According to DFT (r2SCAN), Ba5(BO3)3Br (C2221) has a me* (DOS) of 0.60 m0, an effective conduction band density of states (300 K) of 1.2e+19 per cm³, an energy of the next conduction band above the lowest one of 0.53 eV, an effective mass (holes) of 4.6 m0, a mh* (DOS) of 4.6 m0 and a Nv at 300 K of 2.5e+20 per cm³.
At the r2SCAN+rVV10 shifted to the HSE06 gap level, C₁₄H₂₄CuN₂O₁₀S₄ (P-1) shows a refractive index n (λ → ∞) of 1.65, an electronic part of the relative permittivity (εel) of 2.72, a refractive index n (λ = 589 nm) of 1.67, an optical anisotropy Δn in the long-wavelength limit of 0.141, a double refraction for 589 nm light of 0.153 and an Abbe coefficient of 44.
According to DFT (r2SCAN), CaY₂InN (P4/mmm) has a nitrogen 2p occupation number per atom of 4.4 and a centre of gravity of the occupied N 2p states with respect to the Fermi energy of -3.23 eV.
According to r2SCAN+U, GdMnGe₂O₇ (Cmme) has a splitting between the top valence band and the next same-spin band of 0.14 eV.
At the r2SCAN+U level, LaInMo₂O₈ (P-3m1) shows a G of 9.4 GPa, a modulus of elasticity of 25.5 GPa, a ν of 0.36, a density ρ of 3.87 g/cc, a hydrostatic bulk modulus of 28.9 GPa and an AU of 0.98.
At the DFT (r2SCAN) level, MgRhCu₂ (I-4m2) shows a volume of 13.3 Å³/atom.
According to DFT (r2SCAN), Rh₁₀GeAs₄ (R-3m) has a λ_dip (reflectance) of 420 nm and a reflectance R(λ_dip) of 37 %.
At the r2SCAN+U+rVV10 level, Sr₂CrO₃Br (P4/nmm) shows a me* in the ab plane of 4.7 m0 and an electron effective mass along the c axis of 2.6 m0.
According to DFT (r2SCAN), Hf4NiGe (I422) has a volume of 18.6 Å³/atom.
According to r2SCAN+rVV10, C₁₈H₁₄BrNO (P2₁) has an energy offset between the first and second valence bands of 0.00 eV.
According to r2SCAN+U, ZnMn₂F₆ (P4₂/mnm) has a me* (DOS) of 0.50 m0, an effective conduction band density of states (300 K) of 9e+18 per cm³, a ΔE to next CB (same spin) of 1.67 eV, an effective mass (holes) of 4.2 m0, a mh* (DOS) of 23 m0 and a Nv at 300 K of 2.8e+21 per cm³.
At the r2SCAN shifted to the HSE06 gap level, Rb₂LiLa(BO₃)₂ (P2₁/c) shows an E_onset (direct absorption, α = 1/μm) of 6.49 eV, a computed absorption onset energy minus bandgap of 0.67 eV, an E_onset (direct absorption, α = 10/μm) of 6.93 eV, a direct optical absorption coefficient α at λ = 589 nm of 0.00 per μm and an ideal solar cell efficiency for a 0.5 μm thick absorber with direct absorption only of 0.0 %.
According to DFT (r2SCAN), Nd₂Fe₁₂P₇ (P-6) has a DOS at the Fermi level of 0.51 per eV per atom.
At the r2SCAN+rVV10 shifted to the HSE06 gap level, FrRbAt2 (R-3m) shows a refractive index n (λ → ∞) of 1.79, an electronic part of the relative permittivity (εel) of 3.21, a refractive index n (λ = 589 nm) of 1.85, an optical anisotropy Δn in the long-wavelength limit of 0.005, a double refraction for 589 nm light of 0.007 and an Abbe coefficient of 20.
According to DFT (r2SCAN), CuGaSeS (I2₁2₁2₁) has a band-gap shift per unit pressure of 64.4 meV/GPa, a computed band-gap deformation potential dE_g/d ln V of -4.97 eV, a computed logarithmic volume derivative of the minimum direct bandgap of -4.97 eV and a hydrostatic bulk modulus of 77.3 GPa.
At the r2SCAN+rVV10 level, Ac4SiS3 (I4/mmm) shows an imaginary part of the dielectric constant due to interband transitions at 0.5 eV of 14, an imaginary part of the dielectric constant due to interband transitions at 0.75 eV of 8.1, an imaginary part of the dielectric constant due to interband transitions at 1 eV of 4.8, an imaginary part of the dielectric constant due to interband transitions at 1.25 eV of 5.4, an imaginary part of the dielectric constant due to interband transitions at 1.5 eV of 5.3 and an imaginary part of the dielectric constant due to interband transitions at 2 eV of 5.4.